DFT results

formula & space group & theory & result \\
\hline
Zn$_{5}$HgS$_{4}$Te$_{2}$ & R3 & GGA-PBEsol & Debye characteristic temperature from elastic data 257.9 K \\
GaLiNa$_{2}$I$_{4}$ & I4/mmm & LDA & Debye characteristic temperature from elastic data 174.4 K \\
MgCuAgSiSe$_{4}$ & I$\bar{4}$ & GGA-PBEsol & Debye characteristic temperature from elastic data 233.1 K \\
In$_{2}$SrSe$_{4}$ & I422 & optB88-vdW & Debye characteristic temperature from elastic data 194.6 K \\
CsKBrI & R3m & PBEsol+D3 & Debye characteristic temperature from elastic data 135.3 K \\
YAg$_{5}$Ba$_{2}$Se$_{5}$S & Cm & GGA-PBEsol & Debye characteristic temperature from elastic data 209.1 K; hole conductivity effective mass (directional harmonic mean) 0.507 mₑ \\
In$_{2}$CoSr & Cmcm & PET-OMat-S (machine-learned potential) & Debye characteristic temperature from elastic data 218.0 K \\
In$_{3}$AlCa$_{2}$O$_{8}$ & Pm & HSE06 & Debye characteristic temperature from elastic data 405.8 K \\